compound	symmetry	system	theory	result
FeZn₅O₆	Cm	-	MACE-MPA-0 (machine-learned potential)	min. optical phonon freq. at Γ (imag. as negative) 79.93 cm-1
LuScTa₂O₈	P2	-2% uniaxial strain along [001]	MACE-MPA-0+D3(BJ) (machine-learned potential)	atomic volume 12.0 Å3/atom
Cs₂SnBrClI₄	I4mm	+3% biaxial strain in the (001) plane, other dimensions held	r2SCAN	average nearest-neighbour interatomic distance 3.042 Å; shortest center-to-vertex distance in the Br coordination polyhedron 2.650 Å; maximum first-shell bond length around bromine 2.650 Å
fcc tungsten	-	-	PBEsol	total density of states (TDOS) at E_F 1.363 states/eV per atom